Simulation summary

Ta2WMoN4 in P3m1, neutral Ta-on-Mo antisite defect, periodic cell with 32 atoms by r2SCAN+rVV10 => density of states N(E) averaged over approximately EF ± 0.4 eV 0.270 states/eV per atom
CsVCl6 in C2/m by PBEsol => volume 29.7 Å^3/atom
IrNi5Zn6 in Cmmm, (010) surface, thickness t = 18.3 Å by r²SCAN => electron work function 4.79 eV
V4Cr3Ru in Pmmm by LDA => density of states N(E) averaged over approximately EF ± 0.4 eV 0.686 states/eV per atom
K2PbGe2Se4 in C2/m by MACE-MPA-0 (machine-learned potential) => Voigt–Reuss–Hill shear modulus 7.83 GPa, polycrystalline Young's modulus (Hill) 20.56 GPa, largest normal-mode wavenumber at the simulation cell's Brillouin-zone center 209.7 cm^-1, νH 0.313, polycrystalline longitudinal sound velocity 2.485 km/s, shear sound speed (polycrystalline) 1.297 km/s
SrPdSb in I4_1md, substitutional La impurity at the Sr site, substituted fraction x = 1/10 by HSE06 => substitutional energy -0.94 eV
RhAg2In in P4/mmm, neutral In-on-Rh antisite defect, periodic cell with 32 atoms by r²SCAN => density of states N(E) averaged over approximately EF ± 0.4 eV 0.360 states/eV per atom
CsZnI3 in C2/m by PET-OMAD-S (machine-learned potential) => formation energy from the elements -1.13 eV/atom
AlIn in Pmma by r²SCAN => volume 21.3 Å^3/atom
Ti4Bi3Sb in R3 by PET-MAD-S 1.6 (machine-learned potential) => formation energy from the elements -0.27 eV/atom
InGa3Al2As6 in P1, substitutional Ge impurity at the As site (site 6 of 6), substituted fraction x = 1/12 by r²SCAN => a-axis lattice constant 4.053 Å, lattice parameter b 7.048 Å, c 10.78 Å, avg. dopant–NN distance (4 neighbors) 2.446 Å, ΔV_atom/V_atom 0.379 %
TiNb7Al4C4 in P3m1, substitutional Mo impurity at the Nb site (site 3 of 7), 3.57% Mo doping by PBEsol => density of states N(E) averaged over approximately EF ± 0.4 eV 0.368 states/eV per atom
NaZnSeH in R-3m, substitutional Au impurity at the Zn site, substituted fraction x = 1/8 by r²SCAN (remark: doubtful) => average distance from the dopant atom to the nearest neighboring atom 1.601 Å
Mo2CoNiSi2 in R3m, substitutional Sb impurity at the Si site (4-fold site), substituted fraction x = 1/8 by r²SCAN => substitutional energy 0.93 eV
Hf2TiNbSi8 in C222, neutral vacant Si site (next to 2 Hf, 9 Si and 3 Ti), periodic cell with 36 atoms by rev-vdW-DF2 => density of states N(E) averaged over approximately EF ± 0.4 eV 0.376 states/eV per atom
ZrTi2Fe3 in P4/mmm, (110) surface, thickness t = 6.3 Å by PBEsol => avg. NN distance rNN 2.495 Å, height difference between the highest and lowest nuclei in the film 4.724 Å, minimum interatomic distance 2.409 Å
Lu2Sc4Zn5Si in C2/m by vdW-DF-cx (remark: doubtful: it includes the strain energy of another functional's geometry) => mixing enthalpy with respect to Cmmm Sc6Zn5Si and Cmmm Lu6Zn5Si 3.019 meV/atom
Ba4Sr3Ca2 in C2/m, (110) surface, thickness t = 12.5 Å by HISS+SOC => theoretical bandgap 0.00 eV
Zn3In2Ge3N8 in Pm, substitutional O impurity at the N site (site 2 of 8), substituted fraction x = 1/16 by r2SCAN+rVV10 => substitutional energy -0.88 eV
CoCrP2 in P2_1/m, (001) surface, thickness t = 11.6 Å by HSE06 (remark: doubtful: the cells may be in different spin or electronic states, so their differences needn't come from the stated change) => electron work function 5.49 eV
Ru4Zn2GaGe in P4/mmm, substitutional Si impurity at the Ge site, substituted fraction x = 1/4 by PBEsol => density of states N(E) averaged over approximately EF ± 0.4 eV 0.976 states/eV per atom
Ba8SrCa3N4Bi4 in I4/mmm by GAM => theoretical bandgap 0.00 eV
GeO2 in Ama2, substitutional P impurity at the O site (site 2 of 3), substituted fraction x = 1/24 by r²SCAN => theoretical maximum gap around the Fermi energy 2.007 eV, theoretical ε(lowest unoccupied) − ε(highest occupied) 2.007 eV; vs experiment: undoped GeO2 (rutile, P42/mnm): band gap = 4.68 eV
Hf4Zr2CN5 in C2/m by MS0 => density of states N(E) averaged over approximately EF ± 0.4 eV 0.279 states/eV per atom